Computed values

ThRh2B2C in I4/mmm, (100) surface, 7.7 Å film by MS-B86bl -> vacuum work function 4.0 eV
monoclinic ordered Ba0.5Ca0.5Mn2Bi2 in Pm by PBEsol+DMFT (remark: not the ground state) -> largest screened d-shell local moment in the paramagnetic phase 3.924 μ_B, largest equal-time local magnetic moment of any d shell 4.001 μ_B
orthorhombic Nb3W6Ta2Mo in Immm by HSE06 hybrid DFT -> atomic volume 16 Å³/atom
rhombohedral Ga4AlN2As3(11-20) surface in R3m, 7.3 Å thick by HSE06 hybrid DFT -> IP 5.5 eV
monoclinic ordered CdSnP0.5Sb1.5 in C2, Bi at the Cd position, doped with 12.5% bismuth by HSE06 hybrid DFT -> calculated highest occupied to lowest unoccupied eigenvalue gap 0.000 eV
Mg2PbS3, (11-20) film, about 8 Å thick (on the ordered crystal's own axes), with Sn for the outermost Pb by r2SCAN meta-GGA -> calculated electronic band gap 2.0 eV
orthorhombic SnSi5 in Cmc2_1 by DFT (PBEsol) -> N(E) within ~0.4 eV of E_F 0.079 states/eV per atom
monoclinic TiMoSe4 in C2/m, 2D form, 1-layer by optB86b-vdW -> N(E) within ~0.2 eV of E_F 0.613 states/eV per atom
Hf2TiSiC4 in P3m1 by MACE-MPA-0 (machine-learned potential) (remark: doubtful: it relaxed to a cell whose proportions differ from the given one's by over 8%) -> heat of formation -0.1 eV per atom
tetragonal TaMoN in P4/nmm by PBEsol+SOC -> N(E) within ~0.4 eV of E_F 0.280 states/eV per atom
rhombohedral La2CoNiO6 in R-3 by r2SCAN meta-GGA -> a-axis length 5.477 Å, lattice parameter c 13.10 Å, crystallographic density D_x 7.193 g cm⁻³, mean distance to the closest neighbouring atom 2.013 Å, shortest nearest-neighbor distance 1.896 Å
hexagonal Ta2CN(11-20) surface in P-6m2, 4.5 Å thick by r2SCAN+SOC -> N(E) within ~0.2 eV of E_F 0.649 states/eV per atom
HSbS2 in P-1, neutral Sb-on-S antisite (next to 1 H), 32-atom cell by r2SCAN+D3(BJ) -> mean radial shift ⟨Δr⟩ of the defect's first neighbours (negative if inward) 0.284 Å, largest host-atom relaxation distance 0.346 Å
monoclinic ordered PtS1.5Se0.5 in Cm, 2D form, 1-layer by optB88-vdW (remark: doubtful) -> E_vac − E_CBM 4.8 eV
rhombohedral Sn3Se4 in R-3m, neutral vacancy on the Sn sublattice (site 1 of 2), supercell size: 28 atoms by r2SCAN+rVV10 -> mean radial shift ⟨Δr⟩ of the defect's first neighbours (negative if inward) -0.009 Å, largest host-atom relaxation distance 0.270 Å
BaCdBiF in P4/nmm, (100) surface, 9.3 Å film by SevenNet-l3i5+D3(BJ) (machine-learned potential) -> surface energy 0.5 J m⁻²
monoclinic HfTe3 in P2_1/m, Zr at the Hf position, 1 in every 8 substituted by rVV10 -> substitutional energy -0.4 eV
rhombohedral ordered Ta0.25Nb0.75W0.75Mo0.25 in R3m, vanadium at the Ta position, 1 in every 4 substituted by r2SCAN+SOC -> substitutional energy 0.2 eV
monoclinic In2Ga4Te3Se3 in Cm by r2SCAN+D3(BJ) -> directionally averaged hole effective mass (harmonic mean) 0.531 m₀
tetragonal Co8Ge in I4/mmm, neutral vacancy on the Co sublattice (next to 10 Co and 2 Ge), 27-atom simulation cell, Co-rich chemical potentials by DFT (PBEsol) -> E_form 1.6 eV
LaLuCu2O5 in Cm by MACE-MPA-0 (machine-learned potential) -> Debye temperature Θ_D from the average sound velocity 352.1 K
hexagonal Zr2MoB6 in P6/mmm by DFT (PBEsol) -> elastic stiffness c33 351.8 GPa, elastic stiffness c44 225.6 GPa, Poisson's ratio (Voigt–Reuss–Hill average) 0.208, polycrystalline longitudinal sound velocity 8.915 km s⁻¹, transverse sound velocity v_t of the polycrystalline aggregate 5.412 km s⁻¹, Debye temperature Θ_D from the average sound velocity 839.2 K
CdZn4S2Te3 in Cm by PET-OMat-S (machine-learned potential) (remark: without LO-TO splitting) -> highest-frequency Γ mode without LO–TO splitting 290 cm-1
tetragonal CaPd2Zn2(100) surface in I4/mmm, 4.1 Å thick by HSE06 hybrid DFT -> vacuum work function 3.7 eV